{"formula": "Ba₃PdRh", "sg": "P2₁/m", "xc": "r2SCAN meta-GGA", "saturation magnetisation μ_0M_s [T]": 0.025, "spin polarization at the Fermi level [%]": 4}
{"formula": "CsI₈Mn₂Sr", "sg": "P3̄", "xc": "r2SCAN+U+rVV10", "saturation magnetisation μ_0M_s [T]": 0.20, "spin polarization at the Fermi level [%]": 100}
{"formula": "vacancy-ordered double perovskite Br₆MoRb₂", "xc": "r2SCAN+U+rVV10", "saturation magnetisation μ_0M_s [T]": 0.082}
{"formula": "Co₂GaZr₂", "sg": "Immm", "xc": "r2SCAN meta-GGA", "saturation magnetisation μ_0M_s [T]": 0.23, "spin polarization at the Fermi level [%]": 24}